r2SCAN predicts that interstitial B in α-AlF3 (R-3c) has a distance from the B atom to its nearest neighbour, F (charge +3) of 1.36 Å, a distance from the B atom to its nearest neighbour, F (charge +1) of 1.46 Å, a distance from the B atom to its nearest neighbour, F (charge 0) of 1.29 Å and a distance from the B atom to its nearest neighbour, F (charge -1) of 1.37 Å.